Calculated properties

Hg4Na4K3 (space group No. 71); DFT (r2SCAN); interband ε2 (0.5 eV): 53; interband ε2 (0.75 eV): 32; interband ε2 (1 eV): 25; interband ε2 (1.25 eV): 23; interband ε2 (1.5 eV): 14; interband ε2 (2 eV): 5.5